{"formula": "LaNiCuGa", "sg": "R3m", "xc": "hybrid DFT (HSE06)", "N(E) within ~0.4 eV of E_F [states/eV per atom]": 0.542}
{"formula": "Au2Cu3InSn6", "sg": "R-3, rhombohedral", "xc": "DFT (r2SCAN)", "N(E) within ~0.4 eV of E_F [states/eV per atom]": 0.367}
{"formula": "ScHfPt4Si2", "sg": "Amm2, orthorhombic", "case": "Ge at the Si position (Ge_Si) (next to 3 Hf and 6 Pt), Ge doping level: 25%", "xc": "hybrid DFT (HSE06)", "N(E) within ~0.4 eV of E_F [states/eV per atom]": 0.244}
{"formula": "Mg12RhIn3", "sg": "P4/mmm, tetragonal", "case": "neutral H in an interstitial position (H_i), calculated in a cell of 32 atoms", "xc": "DFT (r2SCAN)", "N(E) within ~0.4 eV of E_F [states/eV per atom]": 0.391}
{"formula": "ZrPd14Au", "sg": "P4/mmm", "case": "neutral Pd vacancy (site 5 of 5), 32-atom cell", "xc": "HISS", "N(E) within ~0.4 eV of E_F [states/eV per atom]": 0.657}
{"formula": "Ta2VFe3", "sg": "R-3m, rhombohedral", "case": "neutral Ta antisite on the vanadium site (Ta_V), calculated in a cell of 24 atoms", "xc": "optPBE-vdW", "N(E) within ~0.4 eV of E_F [states/eV per atom]": 1.243, "spin polarization around the Fermi energy [%]": -13.31, "total spin magnetic moment of the cell [μ_B]": 11.58, "highest spin moment of any atom [μ_B]": 1.119}
{"formula": "La3In3Ga", "sg": "P-1", "case": "neutral La vacancy (8-fold site), 28-atom cell", "xc": "r2SCAN+SOC", "N(E) within ~0.4 eV of E_F [states/eV per atom]": 0.766}
{"formula": "LiEuPSe4", "sg": "Ama2, orthorhombic", "xc": "LDA+U", "N(E) within ~0.4 eV of E_F [states/eV per atom]": 0.184, "spin polarization around the Fermi energy [%]": 95.37, "highest spin moment of any atom [μ_B]": 6.749}
{"formula": "YRh4CuGa2", "sg": "P4/mmm, tetragonal", "xc": "DFT (r2SCAN)", "N(E) within ~0.4 eV of E_F [states/eV per atom]": 0.479}
{"formula": "CuFe2Ge2", "sg": "Pmma, orthorhombic", "case": "neutral Fe antisite on the Ge site (Fe_Ge) (6-fold site), calculated in a cell of 30 atoms", "xc": "DFT (PBEsol)", "remark": "doubtful", "N(E) within ~0.4 eV of E_F [states/eV per atom]": 0.785, "spin polarization around the Fermi energy [%]": -10.32, "total spin magnetic moment of the cell [μ_B]": 5.631, "highest spin moment of any atom [μ_B]": 2.716}
{"formula": "Ti3AlN2", "sg": "P63/mmc", "xc": "TM", "N(E) within ~0.4 eV of E_F [states/eV per atom]": 0.460}
{"formula": "BaRhF6", "sg": "R-3m", "xc": "r2SCAN+SOC", "remark": "doubtful: the cell's symmetry or starting geometry may have kept it from a lower structure", "N(E) within ~0.4 eV of E_F [states/eV per atom]": 0.467}